Computed values

Calculations on a neutral hydrogen interstitial in Al<sub>4</sub>NAs<sub>3</sub> in C2 (48-atom cell) with HISS yield a N(E) within ~0.4 eV of E<sub>F</sub> of 0.121 states/eV per atom.
Calculations on Ta2Mo2Se5Te3 in P3m1 with mBEEF yield a N(E) within ~0.4 eV of E<sub>F</sub> of 0.277 states/eV per atom, a spin polarisation in the vicinity of the Fermi level of -3.66 % and a largest single-site spin moment (m<sub>max</sub>) of 0.502 μ_B.
Calculations on a substitutional iron impurity at the molybdenum site (site 2 of 2) in MoN in P6<sub>3</sub>/mmc (1 in 16) with r²SCAN yield a N(E) within ~0.4 eV of E<sub>F</sub> of 0.371 states/eV per atom, a spin polarisation in the vicinity of the Fermi level of -1.30 %, a net magnetic moment of the simulation cell (spin only) of 4.004 μ_B and a largest single-site spin moment (m<sub>max</sub>) of 3.398 μ_B.
With r2SCAN+D3(BJ), we obtain for a substitutional sulfur impurity at the selenium site (6-fold site) in Bi<sub>3</sub>Se<sub>4</sub> in R-3m (1 in 16) a N(E) within ~0.4 eV of E<sub>F</sub> of 0.351 states/eV per atom.
With r²SCAN, we obtain for a substitutional titanium impurity at the zirconium site in Zr<sub>2</sub>ZnGa<sub>3</sub> in R-3m (1 in 8) a N(E) within ~0.4 eV of E<sub>F</sub> of 0.450 states/eV per atom.
Calculations on MnAu5Cu in P4/mmm with r²SCAN yield a N(E) within ~0.4 eV of E<sub>F</sub> of 0.253 states/eV per atom, a spin polarisation in the vicinity of the Fermi level of -10.95 % and a largest single-site spin moment (m<sub>max</sub>) of 4.308 μ_B.
With r²SCAN, we obtain for a substitutional niobium impurity at the cadmium site in B1 CdSe (1 in 16) a N(E) within ~0.4 eV of E<sub>F</sub> of 0.291 states/eV per atom.
Calculations on a neutral missing silver atom in AgTeF<sub>6</sub> in Fm-3m (32-atom cell) with r2SCAN-L yield a N(E) within ~0.4 eV of E<sub>F</sub> of 0.197 states/eV per atom.